Computed values

Crystal	Space group	System	Theory	Remark	ΔE_sub [eV]
orthorhombic silver tricyanomethanide (AgC4N3)	No. 46	Pt at the Ag position, 1 out of 6	vdW-DF-cx	doubtful: it includes the strain energy of another functional's geometry	1.14
L12 VRh3	-	Si at the vanadium position, 1 out of 8	r²SCAN+SOC	doubtful: it includes the strain energy of another functional's geometry	-0.10
tetragonal Au4Ag	No. 139	Li at the Ag position, 1 out of 5	hybrid DFT (HSE06)	-	-0.96
rhombohedral Ge13Si	No. 146	Sn at the Ge position (site 5 of 5), 1 out of 52	vdW-DF-cx	doubtful: it includes the strain energy of another functional's geometry	0.22
Ge2Sb4Se3Te5	Cm	Bi substituting for Te (site 5 of 5), 1 in 15	vdW-DF-cx	doubtful: it includes the strain energy of another functional's geometry	0.46
orthorhombic In3Ga3As2Sb4	No. 25	Si at the Ga position (site 1 of 3), 1 out of 6	PET-MAD-S 1.6 (machine-learned potential)	-	1.06
triclinic ordered PtS0.25SeTe0.75	No. 1	Bi at the Se position (site 4 of 4), 1 out of 8	PET-MAD-S 1.6 (machine-learned potential)	doubtful: it includes the strain energy of another functional's geometry	0.23
tetragonal zirconium monosulfide (ZrS)	No. 129	Ag at the Zr position, 1 out of 16	DFT (r2SCAN)	-	2.23